Within HSE06 on r2SCAN geometries, a Ga atom (neighbours O at 1.84, 1.84 and 1.87 Å; nearest metal Ga at 2.69 Å; 3.18 Å from the defect) with the most spin in its sphere at an O vacancy holding one H (charge 0; as H on metal; the missing O was bonded to 3 Ga; nearest metals Ga at 1.5 Å, Ga at 2.9 Å, Ga at 3.1 Å, Ga at 3.2 Å and Ga at 3.3 Å) in a-Ga-Zn-O (cation ratio Ga:Zn = 5:1) (remark: a learned potential made the glass; this form is never the stable one in HSE06) is found to have an atomic s spin population ρs in the PAW sphere of 0.087 electrons, a p spin population ρp inside the atom's PAW sphere of 0.104 electrons and a d contribution to the atomic spin moment inside the PAW sphere of 0.021 electrons.

Within DD-RSH-CAM + a hydrogenic model with r2SCAN's band mass, oxygen-site fluorine in Zn₂SnO₄ (space group P4₁22, tetragonal) (on the 8d site with 3 Zn + 1 Sn neighbours at a mean 2.04 Å) (remark: the host's gap may be too wide; this method missed its lab check) is found to have a donor level (+/0) above Ev of 4.75 eV and a donor level (+/0) below Ec of 0.03 eV.

V migration by the vacancy mechanism in rock-salt TiN (space group Fm-3m) (path: the lowest for long-range travel, on Ti's site, paired with a vacancy of Ti) was studied in DFT (PBEsol) (remark: a rival form or path lies close; not checked against measurements), where its Em(ΔV/V0 = -1.5%, hydrostatic strain) equals 3.863 eV, its Em(ΔV/V0 = +1.5%, hydrostatic strain) equals 3.502 eV, its Em at -2% biaxial (001) in-plane strain, most favourable orientation equals 3.848 eV, its Em at +2% biaxial (001) in-plane strain, most favourable orientation equals 3.080 eV, its migration energy at -1% strain under uniaxial stress along [100], most favorable orientation equals 3.655 eV and its migration energy at +1% strain under uniaxial stress along [100], most favorable orientation equals 3.552 eV.

HCOOH adsorbed on hydroxylated monoclinic HfO2(001), with 7.6 bridging OH per nm² (coverage 0.95 per nm², intact) was studied in r2SCAN+rVV10 (remark: at best metastable, as a reacted form is lower in r2SCAN+rVV10), where its adsorption-induced deformation energy of the surface equals 0.36 eV, its adsorbate preparation energy equals 0.22 eV, its adsorbate-surface interaction energy E_int at the adsorbed geometry equals -1.87 eV, its adsorption energy contribution from nonlocal vdW correlation equals -0.23 eV, its ΔZPE of adsorption equals 0.05 eV and its maximum adsorbate vibrational wavenumber (harmonic approximation) equals 3068 cm^-1.

Within PBEsol ΔSCF on r2SCAN+rVV10 geometries, a C atom (in C3H8N; bonded to 3 H and C) of reacted Hf(NEtMe)4 (split into C9H24HfN3 (on Mo and O) and C3H8N (on Mo)) on Mo(110), with half a layer of O in threefold hollows (2×1) (coverage 0.55 per nm²) (remark: its lab check passed, but had no case like this; other products may be lower) is found to have a C 1s binding energy (referenced to the Fermi level, calibrated to one measured line) of 284.71 eV.

Within HSE06 on r2SCAN+rVV10 geometries, a 6-layer WS₂ film with layer sequence AbA BcB AbA BcB CaC BcB (anion sites in capitals, lettered from the bottom) (sites lettered from the bottom, anions in capitals) (remark: not checked against measurements) is found to have a contribution of layer 6 from the bottom to the valence band maximum of 7 %, an energy of the conduction band bottom at K with the top-side vacuum level set to zero of -3.854 eV, a layer 1 character of the conduction-band minimum (bottom layer = 1) of 0.00 %, a layer 2 character of the conduction-band minimum (bottom layer = 1) of 0.00 %, a layer 3 character of the conduction-band minimum (bottom layer = 1) of 100 % and a layer 4 character of the conduction-band minimum (bottom layer = 1) of 0.00 %.

An O atom (in CH3O3Zn; bonded to 2 O) of the adsorbed product of the step O-ZnMe* + O3 → O-Zn(OOOMe)* (earlier: ZnMe2 binds at O-H and loses Me as CH4) on low-cristobalite SiO₂ (101) facet terminated by single silanols at 4.9/nm² (coverage 0.61 per nm²) was studied in HSE06 ΔSCF on r2SCAN+rVV10 geometries (remark: not checked against measurements; the product may have lower forms; less sure, as electrons probably drifted into a level that the hole pulls down), where its O 1s XPS binding-energy shift relative to O bonded to 2 O in O₃ gas equals -6.95 eV.

Within hybrid DFT (HSE06), a sulfur–vacancy defect pair (S_{O}–Vac_{O}) in monoclinic Ga₂O₃ (on the O site with 3 Ga neighbours at a mean 1.91 Å and the O site with 3 Ga neighbours at a mean 1.91 Å, net spin 0 μB at charge +2 and 1 μB at charge +1, in a metastable form at charge +2) (remark: one charge is never the lowest (negative U); one vibration describes it poorly; such values missed their lab check) is found to have a S (q = +2, from the q = +1 geometry) of 86, an effective vibrational energy ħΩ of the charge +2 state along the +2/+1 configuration coordinate of 14 meV and an effective vibrational energy ħΩ of the charge +1 state along the +2/+1 configuration coordinate of 21 meV.

Within rev-vdW-DF2 + harmonic transition-state theory, N penetration into C49-TiSi₂ through its Si-terminated (021) surface (axes a < c < b, the most weakly bound atom of an adsorbed layer of 4.9 N atoms/nm² (4 per cell), with the others left on the surface, from its most stable site up to 2.37 Å deep to that 2.37 to 4.73 Å deep) (remark: not checked against measurements; the real surface would probably be partly covered by its own adatoms) is found to have a common logarithm of the first-order rate constant (s⁻¹) at 200 °C of -15.4, a common logarithm of the first-order rate constant (s⁻¹) at 300 °C of -10.4 and a common logarithm of the first-order rate constant (s⁻¹) at 400 °C of -7.0.

a parallel-plate capacitor of wurtzite-type Al₀.₆₇Sc₀.₃₃N(0001) with both Mo(110) plates grounded (8 cation planes thick, ordered alloy with zigzag chains of the rarer cation, bcc Mo strained to fit the film, abrupt single-domain model, polarized from bottom to top, with one N vacancy in the layer of cation plane 2 from the bottom, one per 83 Å², neutral cell) was studied in r2SCAN+rVV10 (remark: not checked against measurements), where its E_f(vacancy) (vs. N₂ at 0 K, uncorrected) equals 4.44 eV, its electrons transferred from defect to bottom-electrode atoms (Bader) equals 0.43 and its defect-induced Bader electron gain of the top electrode's own atoms equals 0.00.

A tungsten–oxygen defect pair (W_{In}–Oᵢ) in InGaZnO₄ (space group P2/m, monoclinic) (with its cations ordered, on the In site with 6 O neighbours at a mean 2.19 Å, net spin 0 μB at charge +3 and 1 μB at charge +2, in a metastable form at charge +2) was studied in DD-r2SCAN (remark: one charge is never the lowest (negative U); such values missed their lab check), where its Franck–Condon energy EFC in final charge state +3, from the ground-state geometry of initial charge state +2 equals 1.00 eV, its S (q = +3, from the q = +2 geometry) equals 37, its effective vibrational energy ħΩ of the charge +3 state along the +3/+2 configuration coordinate equals 22 meV, its Franck–Condon energy EFC in final charge state +2, from the ground-state geometry of initial charge state +3 equals 1.06 eV, its S (q = +2, from the q = +3 geometry) equals 41 and its effective vibrational energy ħΩ of the charge +2 state along the +3/+2 configuration coordinate equals 22 meV.

Within r2SCAN molecular dynamics, the recoil ejection of MoF6S2 from the surface of F-modified monolayer MoS₂ (5.7 F/nm²) (kick along the outward normal to the group MoF6S2 as a whole, which has 1 Mo-S bond to the surface and whose Mo lies 2.59 Å below the highest atom, 1.40 nm² cell at 0 K) (remark: not checked against measurements; the threshold for a recoil of one of its atoms alone could be quite different) is found to have a minimum recoil kinetic energy needed to escape the surface of 0.548 eV and a ratio of threshold recoil energy to frozen-atom removal energy of 0.68.

Within harmonic transition-state theory on optB88-vdW//rev-vdW-DF2, H₂O* → OH* + H* on Ir(111) precovered with 2.9 PF₃/nm² (1.03 nm² cell) (remark: the same calculation in rev-vdW-DF2 missed its lab check on clean surfaces' barriers; any barrier to entering the layer is left out) is found to have a log10(reaction probability per collision from the gas) at 300 °C, site blocking by the layer ignored of -4.7.

Within r2SCAN+rVV10, the reaction Hf-O + HCl → Hf-Cl + H-O of one molecule with one Hf-O bond in amorphous HfAl2O5 (at one 2.11 Å bond picked as typical, with the attacked Hf bonded to 7 O, and the leaving O to 2 Al and 1 Hf at angles of 100° and 101° to the bond, in the product) (remark: a learned potential made the glass; other bonds change too; the molecule falls apart with no barrier; the attacked bond doesn't fully break) is found to have a Bader charge on Hf at the site of attack of 2.61 e, a net Bader charge on the departing O of -1.48 e, a Bader charge of the chlorine from the molecule of -0.77 e and a net Bader charge on the transferring H of 0.64 e.

the decomposition of AlH(CH₃)₂* to Al(CH₃)₂* + H* over Al/Co-terminated CoAl(110) in the presence of coadsorbed CH₃ (6.6 nm⁻²) (0.91 nm² cell) was studied in rev-vdW-DF2 (remark: this method missed its lab check on clean surfaces' barriers; the layer rearranges into a higher form than its reference, and a lower one may exist; an adsorbed state may be short-lived), where its reverse Ea relative to isolated adsorbed products equals 0.11 eV.

Beryllium replacing silicon at the Shockley partial of 30° character in Si (space group Fd-3m, cubic) (Burgers vector 1/6⟨112⟩, line along ⟨110⟩, glide plane (111), core structure: glide set, with its core atoms paired along the line, one defect per 15.4 Å of line) was studied in DFT (r2SCAN) (remark: this method missed its lab check), where its binding energy to the dislocation (positive = attractive) for a mid-gap Fermi level, charge state -1 at the core and -2 in the bulk equals 0.44 eV, its dislocation binding energy of the defect with charge 0, positive if attractive equals 0.74 eV, its dislocation binding energy of the defect with charge -1, positive if attractive equals 0.54 eV and its dislocation binding energy of the defect with charge -2, positive if attractive equals 0.20 eV.